At the rev-vdW-DF2 level, trigonal NbTaTe4 (No. 156) ((2+2) SL) shows a N(E) within ~0.4 eV of EF of 0.755 states/eV per atom. At the PET-OMat-S (machine-learned potential) level, trigonal CNbZr (No. 164) ((4+4) SL) shows a cell volume per atom of 16 A^3/atom. According to rev-vdW-DF2, rhombohedral MoNbSe4 (No. 160) ((2+2) SL) has a ΔHf of -0.8 eV atom⁻¹. At the MACE-MPA-0 (machine-learned potential) level, tetragonal Al6FeLa2Ru (No. 123) ((1+1) SL) shows a Voigt–Reuss–Hill shear modulus of 51.32 GPa, a Hill-averaged Young's modulus of 129.1 GPa, an isotropic Poisson ratio (VRH) of 0.257, a speed of sound (longitudinal, polycrystalline) of 5.662 km/s, an isotropic aggregate VS of 3.236 km/s and a θD^el of 393.0 K. At the SevenNet-l3i5 (machine-learned potential) level, tetragonal cobalt digermanide (CoGe2) (No. 140) shows a cell volume per atom of 14 A^3/atom. According to DFT-LDA, ReMoB2 (I-4m2) (1 + 1 superlattice) has a N(E) within ~0.4 eV of EF of 0.459 states/eV per atom. According to GGA-PBEsol, Mg4ZnSiAl4 (Pmma) (2 + 2 superlattice) has a theoretical electronic band gap of 0.0 eV. According to HSE, tetragonal CuLiRu2Sc4 (No. 129) ((2+2) SL) has a cell volume per atom of 17 A^3/atom. At the DFT-LDA level, tetragonal HfMn2Ta (No. 123) shows a magnetization M of 0.0 μ_B/atom. At the GGA-PBEsol level, tetragonal CoIr4Ni2Pt (No. 115) ((1+1) SL) shows a K0 of 326 GPa. According to r2SCAN+rVV10, Hf2CrCd (P4/mmm) has a ΔHf of 0.1 eV atom⁻¹. At the r²SCAN level, Ti2ZnN (R-3m) shows a N(E) within ~0.4 eV of EF of 0.547 states/eV per atom. At the revTPSS level, tetragonal AlGaLa2Mg2Y2 (No. 99) ((1+1) SL) shows a N(E) within ~0.4 eV of EF of 0.802 states/eV per atom. According to r²SCAN, Sr2MnZnO2Se2 (P3m1) has an effective mass of electrons of 0.21 m_0. According to r²SCAN, HfPdRuCu (P4/mmm) (2 + 2 superlattice) has a cell volume per atom of 15 A^3/atom. At the GGA-PBEsol level, rhombohedral CsHoSe2 (No. 166) shows a length of lattice vector a of 4.195 Å, a cell parameter along the c axis of 24.57 Å, a D_calc of 6.064 g/cm3, an average nearest-neighbor distance of 3.028 Å and a Se–neighbour distance averaged over the 3 closest atoms of 2.858 Å. At the GGA-PBEsol level, cubic barium titanium sulfide (BaTiS3) (No. 221) shows a N(E) within ~0.4 eV of EF of 0.269 states/eV per atom. According to GGA-PBEsol, YbPt2As2 (Fmmm) (remark: doubtful: the average over energy may be far from the value at the Fermi level itself, and can even change the other way) has a N(E) within ~0.4 eV of EF of 2.172 states/eV per atom. According to r²SCAN, tetragonal AlGaTe2 (No. 123) ((3+3) SL) has a ΔHf of -0.2 eV atom⁻¹. At the GGA-PBEsol level, cubic Co4HfPt (No. 216) shows a ΔHf of -0.4 eV atom⁻¹. At the MACE-MPA-0 (machine-learned potential) level, ZnSnAsP (I212121) (1 + 1 superlattice) shows a Voigt–Reuss–Hill shear modulus of 28.73 GPa, a Hill-averaged Young's modulus of 75.30 GPa, a maximum zone-centre vibrational frequency of the computational cell of 310.0 cm^-1, an isotropic Poisson ratio (VRH) of 0.311, a speed of sound (longitudinal, polycrystalline) of 4.630 km/s and an isotropic aggregate VS of 2.427 km/s. At the DFT-LDA level, WVS4 (Cmm2) shows a N(E) within ~0.4 eV of EF of 0.494 states/eV per atom. At the BLYP level, CoIr2PdSi2Ge2 (Pm) (1 + 1 superlattice) shows a N(E) within ~0.4 eV of EF of 0.339 states/eV per atom. At the PET-OMAD-S (machine-learned potential) level, Pb3SnSe4 (Pmm2) shows a ΔHf of -0.5 eV atom⁻¹. In the lab, SnTe (Fm-3m) shows a formation enthalpy of -61.1 kJ/mol (cubic). According to SCAN, NaCl-type tin(II) telluride (remark: doubtful: it includes the strain energy of another functional's geometry) has a ΔHf of -0.2 eV atom⁻¹. According to GGA-PBEsol, hexagonal TaTi (No. 187) ((3+3) SL) has a N(E) within ~0.4 eV of EF of 1.367 states/eV per atom. When WSe2 (2H) is measured, the band gap is 1.2 eV (indirect, bulk, approximate). According to DFT-LDA, rhombohedral tungsten diselenide (WSe2) (No. 166) has a theoretical electronic band gap of 0.0 eV. According to PET-OMat-S (machine-learned potential), rhombohedral Nb2Pt3Ru (No. 166) has a single-crystal elastic constant C44 of 102.3 GPa, a maximum zone-centre vibrational frequency of the computational cell of 305.0 cm^-1, an isotropic Poisson ratio (VRH) of 0.295, a speed of sound (longitudinal, polycrystalline) of 5.096 km/s, an isotropic aggregate VS of 2.748 km/s and a θD^el of 358.4 K. According to GGA-PBEsol, BaFeCoP2 (I-4m2) has a N(E) within ~0.4 eV of EF of 0.536 states/eV per atom, a Voigt–Reuss–Hill shear modulus of 68.04 GPa, a Hill-averaged Young's modulus of 167.0 GPa, a single-crystal elastic constant C11 of 217.3 GPa, a single-crystal elastic constant C12 of 63.79 GPa and a single-crystal elastic constant C13 of 60.33 GPa. At the r2SCAN+rVV10 level, NaLaNiCuAs2 (P-6m2) (2 + 2 superlattice) shows a N(E) within ~0.4 eV of EF of 0.494 states/eV per atom. At the MACE-MPA-0 (machine-learned potential) level, triclinic Bi2NbO8Ta (No. 2) ((2+2) SL) shows a K0 of 94 GPa. According to v2-sregTM, monoclinic Ag4Au2NiPt (No. 6) ((1+1) SL) has a theoretical electronic band gap of 0.0 eV.